When the reaction Ta(NMe2)5 → Ta(NMe2)4* + NMe2* (Ta(NMe2)5 = pentakis(dimethylamido)tantalum) at a full inhibitor layer of (dimethylamino)trimethylsilane (bound by SiMe3(NMe2) → SiC5H14N* + ½ H2; 1.9 per nm²), less one molecule per cell, on Ru(0001) (clean surface) (simulation cell cross-section 1.57 nm²) is calculated with r2SCAN+rVV10 (remark: not checked against measurements), the reaction energy (from the separated reactants to the adsorbed products) is -1.25 eV. We ran r2SCAN with spin–orbit coupling on YNi12B6 (space group R-3m, #166) (at the r2SCAN equilibrium geometry) and found that its product ρλ of resistivity and mean free path (constant mean free path, along a) is 14.8 ×10⁻¹⁶ Ω m², its product ρλ of resistivity and mean free path (constant mean free path, along c) is 12.5 ×10⁻¹⁶ Ω m² and its product ρλ of resistivity and mean free path (constant mean free path, from the conductivity's mean over directions) is 13.9 ×10⁻¹⁶ Ω m². When dichlorobis(cyclopentadienyl)hafnium adsorbed on a full inhibitor layer of acetylacetone (enol) (bound by Hacac + NH2* → C5H7O2* + NH3; 3.4 per nm²) on amorphous Si3N4 surface with 4.3 NH2 nm⁻² and 4.3 NH nm⁻² (1.16 nm² periodic slab, gas held at 10 Pa) is calculated with transition-state theory on rev-vdW-DF2//r2SCAN+rVV10 (remark: not checked against measurements; one patch of a glass that a learned potential made; the slab has a lower form; with estimated vibrations), the log10 of the equilibrium fractional coverage by the intact molecule, ignoring reactions (250 °C) is -8.0. We ran binary-encounter-Bethe (BEB) theory on Hartree-Fock orbitals with an ωB97M-V threshold on gaseous Mo(C2H4)(CO) (name: carbonyl(ethylene)molybdenum) (remark: not checked against measurements; Hartree-Fock's electronic state may differ from DFT's; a ground state's spin is unsure) and found that its total electron-impact ionization cross section at 50 eV is 13.3 Å², its total electron-impact ionization cross section at 70 eV is 13.9 Å², its total electron-impact ionization cross section at 100 eV is 13.5 Å², its total electron-impact ionization cross section at 200 eV is 10.8 Å², its total electron-impact ionization cross section at 500 eV is 6.38 Å² and its total electron-impact ionization cross section at 1000 eV is 3.88 Å². We ran HSE06 on r2SCAN geometries on an O atom (bonded to 2 Ga and 1 Zn; to 2 Ga and 2 Zn without the defect; 3.46 Å from the defect) at an O vacancy holding one H (charge -1; as H on metal; the missing O was bonded to 1 Ga and 3 Zn; nearest metals Zn at 1.5 Å, Zn at 1.6 Å, Zn at 1.8 Å, Zn at 2.0 Å and Zn at 3.3 Å) in amorphous GaZnO_x (Ga/Zn = 1/2) (remark: such values missed their lab check; a learned potential made the glass; metals trap two of the electrons, and in HSE06 such forms are almost never as stable as charge +1) and found that its quadrupole coupling C_Q of ¹⁷O is 4.87 MHz. When a P-on-O substitution in m-hafnia (oxygen site having 3 hafnium neighbours, mean distance 2.08 Å, excess of spin-up over spin-down worth 0 μB at charge +1 and 1 μB at charge 0) is calculated with HISS (remark: it has rearranged away from the named sites; a lower electronic state was found; one charge is never the lowest (negative U); other motions may carry the capture; the carrier changes its orbital on the way; the host also self-traps holes; such barriers missed their lab check, and real ones can be far lower), the Marcus capture barrier (hole capture at charge 0) is 0.54 eV. We ran r2SCAN on a Zn atom (bonded to 5 O; 3.95 Å from the defect) at an O vacancy (charge +2; the missing O was bonded to 4 In; nearest metals In at 2.4 Å, In at 2.6 Å, In at 2.6 Å, In at 2.7 Å and Ga at 3.8 Å) in amorphous indium gallium zinc oxide with an atomic ratio of In:Ga:Zn = 3:2:1 (remark: such values missed their lab check; a learned potential made the glass) and found that its quadrupole coupling C_Q of ⁶⁷Zn is 18.7 MHz and its field-gradient asymmetry η is 0.47. When the gas-phase reaction TiCl3(NEt2) → TiCl3(NHEt) + C2H4 is calculated with transition-state theory on CCSD(T)//PBE0-D3(BJ) (remark: not checked against measurements), the log10 of the high-pressure rate constant in s⁻¹ (200 °C) is -18.7, the log10 of the high-pressure rate constant in s⁻¹ (300 °C) is -13.0 and the log10 of the high-pressure rate constant in s⁻¹ (400 °C) is -9.0. We ran ωB97X-D3(BJ) on gaseous ZnMe(StBu) (name: (tert-butanethiolato)(methyl)zinc) and found that its Hirshfeld charge on the Zn atom is 0.45 e, its Hirshfeld charge on the methyl ligand is -0.21 e and its Hirshfeld charge on the tert-butanethiolato ligand is -0.24 e. We ran r2SCAN+rVV10 on rutile TiO2 with 1 Y for Ti and 1 V for Ti in 8 formula units (lowest arrangement found, stress-free, space group Cm, the ideal rutile cell's axes a ≤ b) (remark: not checked against measurements; functionals give different forms of the rutile cell; the cell is polar, so this may be a frozen ferroelectric's response; undoped rutile TiO2 comes out much too soft; includes local shifts around the defects) and found that its ionic polarization from formal charges is 9.9 μC/cm². When the splitting of adsorbed CH3CHCH into adsorbed CH3CCH and one hydrogen adatom on the silicon-terminated (10-11) plane of hexagonal MoSi2 is calculated with optB88-vdW//rev-vdW-DF2 (remark: not checked against measurements), the reaction energy (each species adsorbed separately) is -0.19 eV. We ran r2SCAN on an O atom (bonded to 2 Ga; to 3 Ga without the defect; 1.85 Å from the defect) at an O vacancy (charge +2; the missing O was bonded to 4 Ga; nearest metals Ga at 1.9 Å, Ga at 2.1 Å, Ga at 2.2 Å, Ga at 2.4 Å and Ga at 3.6 Å) in amorphous GaZnO_x (Ga/Zn = 5/1) (remark: not checked against measurements; a learned potential made the glass; without the cell's charged background, about 0.2 eV higher per unit of positive charge; with the core hole its sign may differ) and found that its initial-state O 1s binding-energy shift (relative to its element's mean in the defect-free film) is -0.48 eV and its initial-state O 1s binding-energy shift (relative to the same atom without the defect) is -0.27 eV. We ran r2SCAN + defect scattering theory on a P-on-Mo substitution in trimolybdenum silicide (space group Pm-3n, #223) (remark: not checked against measurements) and found that its residual resistivity in the dilute limit is 15.0 μΩ cm per at.%. We ran HSE06 on Se adatom on free-standing monolayer h-BN (remark: such sites, shapes and spins missed their lab check) and found that its net spin moment (charge +1) is 1 μB, its distance from the Se atom to its nearest neighbour, N (charge +1) is 1.95 Å, its Bader charge of the Se atom (charge +1) is 0.43 e, its net spin moment (charge 0) is 0.0 μB, its distance from the Se atom to its nearest neighbour, N (charge 0) is 2.04 Å and its Bader charge of the Se atom (charge 0) is -0.17 e. When an interstitial N atom in zinc blende cadmium sulphide (space group F-43m, #216) is calculated with r2SCAN, the Bader charge of the N atom (defect charge +1) is -1.19 e and the Bader charge of the N atom (defect charge 0) is -1.14 e. We ran ωB97M-V//PBE0-D3(BJ) on gaseous Ru(CO)5 and found that its ground-state spin multiplicity is 1.